DFT results

| formula | symmetry | case | functional | result |
|---|---|---|---|---|
| Ta2O5 | Cmmm | Se substituting for O (site 3 of 3), 3.33% Se | HSE | lattice parameter along the a axis 3.815 Å; lattice constant b 13.23 Å; unit cell dimension c 3.820 Å; mean distance between the dopant and its 2 nearest neighbours 2.566 Å; ΔV_atom/V_atom 0.328 % |
| tetragonal Mg2Sc3Ag | P4/mmm | neutral H at an interstitial site, 24-atom cell, from the pure elements | GGA-PBEsol | formation energy -0.49 eV |